First-principles data

NaBi, (110) slab, about 12 Å thick ({100} on the underlying cubic axes), with Li for the outermost Na by PBEsol (remark: doubtful) -> density of electronic states g(E) within roughly 0.2 eV on either side of the Fermi level 0.581 states/eV per atom
LiPt₃CdZn₃ (#115) by PBEsol -> lattice parameter along the a axis 3.778 Å, cell length c 8.146 Å